formula, system, theory, remark, result
"a 5-atom Sn cluster on a free monolayer of MoS2, with one top S in 16 missing", "lowest form found, unreacted with the surface", r²SCAN+rVV10, this method missed its lab check; each separated part has a vacancy of its own, "binding energy per atom relative to isolated adatoms (positive = bound) -0.35 eV; E_frag (3 + 2 atoms, fragments adsorbed) 0.49 eV"
"Bi_5 on hydroxylated monoclinic HfO2(-111) (2.3 terminal, 2.3 bridging OH per nm²)", "lowest form found, unreacted with the surface", rev-vdW-DF2, the same calculation in r2SCAN+rVV10 missed its lab check, "binding energy per atom relative to isolated adatoms (positive = bound) 1.51 eV; E_detach (one atom to an isolated adatom) 1.02 eV; energy released per atom on forming the adsorbed cluster from free gas-phase atoms (positive if exothermic) 2.31 eV; E_frag (3 + 2 atoms, fragments adsorbed) 1.47 eV"
Al_2 cluster on a 1T-HfS2 monolayer, "lowest form found, unreacted with the surface", r²SCAN+rVV10, this method missed its lab check, binding energy per atom relative to isolated adatoms (positive = bound) -0.07 eV; E_detach (one atom to an isolated adatom) -0.14 eV; formation energy per atom with respect to bulk metal 1.43 eV; energy released per atom on forming the adsorbed cluster from free gas-phase atoms (positive if exothermic) 2.31 eV
Ti_2 on unpassivated Ge(100) p(2×2) (buckled-dimer reconstruction), "lowest form found, including any reaction with the surface", DFT (PBEsol), "the same calculation in r2SCAN+rVV10 missed its lab check; an atom lies within the surface; includes the cost of raising sunken adatoms to the surface; it reacts with the surface, and a lower structure may well be missing", binding energy per atom relative to isolated adatoms (positive = bound) -0.40 eV
"a 5-atom Nb cluster on Si(111), with one CH3 on each top Si atom", "lowest form found, unreacted with the surface", rev-vdW-DF2, the same calculation in r2SCAN+rVV10 missed its lab check; an atom lies within the surface; may include a change of the surface itself; includes the cost of raising sunken adatoms to the surface; rests on an intact structure that is metastable against reacting with the surface; a cluster changed between flat and heaped in this method; the flat form isn't level, binding energy per atom relative to isolated adatoms (positive = bound) 1.07 eV; E_detach (one atom to an isolated adatom) 2.29 eV
Nb_3 cluster on uncovered β-Si3N4(0001), "lowest form found, unreacted with the surface", DFT (PBEsol), "the same calculation in r2SCAN+rVV10 missed its lab check; a much lower form may have been missed; rests on an intact structure that is metastable against reacting with the surface; the surface is metastable, as it has a lower form", binding energy per atom relative to isolated adatoms (positive = bound) -0.40 eV
supported Nb2 cluster on low-cristobalite SiO2(101) covered with OSiMe3 at 2.4 groups/nm² and OH at 2.4 groups/nm², "lowest form found, unreacted with the surface", r²SCAN+rVV10, this method missed its lab check; an atom lies within the surface; may include a change of the surface itself; rests on an intact structure that is metastable against reacting with the surface; the flat form isn't level, binding energy per atom relative to isolated adatoms (positive = bound) 1.50 eV; E_detach (one atom to an isolated adatom) 3.01 eV
Pd ad-cluster of 5 atoms on Ti(0001), "lowest form found, unreacted with the surface", DFT (PBEsol), "the same calculation in r2SCAN+rVV10 missed its lab check; a larger cell may hold a lower, longer shape; the program warned about an electronic state; the slab's magnetism may be an artefact", "binding energy per atom relative to isolated adatoms (positive = bound) 0.05 eV; E_detach (one atom to an isolated adatom) 0.13 eV; formation energy per atom with respect to bulk metal -1.04 eV; energy released per atom on forming the adsorbed cluster from free gas-phase atoms (positive if exothermic) 5.49 eV; E_frag (3 + 2 atoms, fragments adsorbed) 0.17 eV"